DFT results

crystal; space group; functional; result; measured
CuSiP2; I-42d, No. 122; DFT (r2SCAN); "density 3.60 g/cm³; energy above competing phases 68 meV/atom; cohesive energy 4.01 eV/atom; states at Fermi level 0.60 per eV per atom"; -
AgPF6; R-3, No. 148; r2SCAN+rVV10; "density 4.30 g/cm³; cohesive energy 3.98 eV/atom"; -
KScO2; R-3m, No. 166; r2SCAN+rVV10; "density 3.57 g/cm³; energy above competing phases -126 meV/atom; cohesive energy 5.79 eV/atom"; density 3.46 g/cm³ (α-NaFeO2 type, powder)
Pt3Al4; P4/mmm, No. 123; DFT (r2SCAN); "density 10.55 g/cm³; energy above competing phases 146 meV/atom; cohesive energy 5.43 eV/atom; states at Fermi level 0.36 per eV per atom"; -